Crystal & Space group & Functional & Result \\
\hline
AlO(OH) & Pmn21 & r2SCAN+rVV10, with polar phonons by Feynman's polaron & mass of the electrons' large polaron 0.538 mₑ \\
calcium hydroxide & #164 & r2SCAN+rVV10, with polar phonons by Feynman's polaron & mass of the electrons' large polaron 0.848 mₑ; mass of the holes' large polaron 10.403 mₑ \\